First-principles data

## Hf(NMe2)4 adsorbed on bare TiC(100), coverage 0.82 per nm², intact
rev-vdW-DF2 results
shortest bond from adsorbate Hf to surface C: 2.44 Å